DFT results

Task: estimate the r²SCAN+U result for monoclinic rubidium manganese fluoride (RbMnF4) (space group No. 14).
Answer: r.m.s. amplitude of vibration of rubidium parallel to the a axis at 298 K 0.151 Å, root mean square displacement (RMSD) of Rb along the crystallographic b axis at 298 K 0.136 Å, rms vibrational amplitude of rubidium in the c direction at 298 K 0.125 Å, r.m.s. amplitude of vibration of manganese parallel to the a axis at 298 K 0.096 Å, root mean square displacement (RMSD) of Mn along the crystallographic b axis at 298 K 0.088 Å and rms vibrational amplitude of manganese in the c direction at 298 K 0.085 Å

Q: What does r²SCAN + SOC give for conduction-band electrons in orthorhombic Mg4Te3S (space group No. 25)?
A: The peak relaxation-time-normalized power factor at 600 K with S at least 100 μV K⁻¹ in absolute value is 5.9 ×10¹⁰ W/(m K² s) and the peak relaxation-time-normalized power factor at 900 K with S at least 100 μV K⁻¹ in absolute value is 14 ×10¹⁰ W/(m K² s).

Q: What does r²SCAN+U give for monoclinic aluminum tungsten oxide (AlWO4) (space group No. 12)?
A: The density ρ is 7.67 g/cm³.
In the lab, it shows a density of 7.69 g/cm³ (single crystal).

Task: estimate the r2SCAN result for hexagonal Na2O2 (disodium peroxide) (space group No. 189) (remark: signs depend on the cell's orientation).
Answer: nonlinear optical coefficient d11 -0.32 pm/V